An ordered monolayer of the sulfonic acid C4H10O3S (R-SO3H → RSO3* + H*, R = butyl, H* on a surface anion) on bare w-ZnO(10-10) (Γ = 2.98 molecules nm⁻², 1/cell) was studied in r2SCAN+rVV10 on rev-vdW-DF2 geometries (remark: this kind of calculation missed its lab check; such changes were mostly too negative), where its change in work function on coating (the step in the vacuum level, with no band bending) equals 0.36 eV.
Within BEEF-vdW on rev-vdW-DF2 geometries, an ordered monolayer of the alkyne C14H26 (R-C≡CH → RCC* + ½ H2, R = dodecyl) on bare Al(111) substrate (Γ = 3.63 molecules nm⁻², 1/cell) (remark: this kind of calculation missed its lab check; such changes were mostly too negative; a thicker slab binds a little more weakly) is found to have a change in work function on coating of -1.15 eV.
An ordered monolayer of the alkyne C10H18 (R-C≡CH → RCC* + ½ H2, R = octyl) on bare Pt(111) substrate (Γ = 3.75 molecules nm⁻², 1/cell) was studied in BEEF-vdW on rev-vdW-DF2 geometries (remark: this kind of calculation missed its lab check; such changes were mostly too negative), where its change in work function on coating equals -2.18 eV.
Within r2SCAN+rVV10 on rev-vdW-DF2 geometries, an ordered monolayer of the thiol C6HF5S (R-SH → RS* + ½ H2, R = pentafluorophenyl) on bare Ta(110) substrate (Γ = 4.35 molecules nm⁻², 2/cell) (remark: this kind of calculation missed its lab check; such changes were mostly too negative) is found to have a change in work function on coating of -0.44 eV.
Within optB88-vdW on rev-vdW-DF2 geometries, an ordered monolayer of the carboxylic acid C19H38O2 (R-COOH → RCOO* + H*, R = octadecyl, H* on a surface anion) on bare tetragonal SrTiO3(001), TiO2-ended (Γ = 4.95 molecules nm⁻², 3/cell) (remark: this kind of calculation missed its lab check; such changes were mostly too negative) is found to have a change in work function on coating (the step in the vacuum level, with no band bending) of -0.77 eV.
An ordered monolayer of the alcohol C4H10O (R-OH → RO* + H*, R = butyl, H* on a surface anion) on uncoated beta-Ga2O3(010) (Γ = 2.91 molecules nm⁻², 2/cell) was studied in r2SCAN+rVV10 on rev-vdW-DF2 geometries (remark: this kind of calculation missed its lab check; such changes were mostly too negative), where its change in work function on coating (the step in the vacuum level, with no band bending) equals -1.42 eV.
Within BEEF-vdW on rev-vdW-DF2 geometries, an ordered monolayer of the thiol C12H10S (R-SH → RS* + ½ H2, R = biphenyl-4-yl) on bare Ni(111) (4.81 molecules per nm², 2 per cell) (remark: this kind of calculation missed its lab check; such changes were mostly too negative) is found to have a change in work function on coating of -1.83 eV.
Within BEEF-vdW on rev-vdW-DF2 geometries, an ordered monolayer of the amine C18H39N (R-NH2 → RNH2*, R = octadecyl) on clean rutile SnO2(110) slab (Γ = 3.11 molecules nm⁻², 2/cell) (remark: this kind of calculation missed its lab check; sensitive to the slab's thickness; such changes were mostly too negative) is found to have a change in work function on coating (the step in the vacuum level, with no band bending) of -2.41 eV.
An ordered monolayer of the alkyne C10H18 (R-C≡CH → RCC* + ½ H2, R = octyl) on bare Ir(111) substrate (Γ = 3.93 molecules nm⁻², 1/cell) was studied in BEEF-vdW on rev-vdW-DF2 geometries (remark: this kind of calculation missed its lab check; such changes were mostly too negative), where its change in work function on coating equals -1.74 eV.
An ordered monolayer of C6H6O (R-OH → RO* + ½ H2, R = phenyl) on bare Mo(110) substrate (Γ = 3.58 molecules nm⁻², 1/cell) was studied in optB88-vdW on rev-vdW-DF2 geometries (remark: this kind of calculation missed its lab check; such changes were mostly too negative; noisy by about 0.05 eV; a ring has leant over, and binds through its carbons), where its change in work function on coating equals -1.16 eV.
Within r2SCAN+rVV10 on rev-vdW-DF2 geometries, an ordered monolayer of the carboxylic acid C11H5F17O2 (R-COOH → RCOO* + H*, R = 1H,1H,2H,2H-perfluorodecyl, H* on a surface anion) on clean monoclinic ZrO2(001) (Γ = 3.73 molecules nm⁻², 1/cell) (remark: this kind of calculation missed its lab check; such changes were mostly too negative; the surface may rebuild to a lower form; includes a rearrangement of the surface) is found to have a change in work function on coating (the step in the vacuum level, with no band bending) of 0.28 eV.
An ordered monolayer of the sulfonic acid C10H5F17O3S (R-SO3H → RSO3* + ½ H2, R = 1H,1H,2H,2H-perfluorodecyl) on bare Au(111) substrate (Γ = 2.29 molecules nm⁻², 1/cell) was studied in rev-vdW-DF2 (remark: this kind of calculation missed its lab check; such changes were mostly too negative; without the herringbone reconstruction), where its change in work function on coating equals -0.48 eV.
Within BEEF-vdW on rev-vdW-DF2 geometries, an ordered monolayer of the phosphonic acid C8H19O3P (R-PO(OH)2 → RPO3H* + H*, R = octyl, H* on a surface anion) on bare (100) surface of MgO (Γ = 3.25 molecules nm⁻², 2/cell) (remark: this kind of calculation missed its lab check; such changes were mostly too negative) is found to have a change in work function on coating (the step in the vacuum level, with no band bending) of 1.07 eV.
Within r2SCAN+rVV10 on rev-vdW-DF2 geometries, an ordered monolayer of the phosphonic acid C12H11O3P (R-PO(OH)2 → RPO3H* + ½ H2, R = biphenyl-4-yl) on bare Ag(111) substrate (Γ = 3.97 molecules nm⁻², 2/cell) (remark: this kind of calculation missed its lab check; such changes were mostly too negative) is found to have a change in work function on coating of -0.62 eV.
Within optB88-vdW on rev-vdW-DF2 geometries, an ordered monolayer of the alcohol C10H5F17O (R-OH → RO* + H*, R = 1H,1H,2H,2H-perfluorodecyl, H* on a surface anion) on bare (10-10) surface of GaN (Γ = 2.43 molecules nm⁻², 2/cell) (remark: this kind of calculation missed its lab check; such changes were mostly too negative) is found to have a change in work function on coating (the step in the vacuum level, with no band bending) of -0.10 eV.
Within BEEF-vdW on rev-vdW-DF2 geometries, an ordered monolayer of the carboxylic acid C13H10O2 (R-COOH → RCOO* + ½ H2, R = biphenyl-4-yl) on bare Co(0001) substrate (Γ = 3.17 molecules nm⁻², 1/cell) (remark: this kind of calculation missed its lab check; such changes were mostly too negative) is found to have a change in work function on coating of -1.17 eV.